Simulation summary

With DFT (r2SCAN), we obtain for Co4NbZr (space group F-43m) an average DOS within approximately ±0.4 eV of the Fermi level of 1.112 states/eV per atom, a spin polarization near the Fermi level of 8.30 % and a highest spin magnetic moment among all atomic sites of 1.484 μB.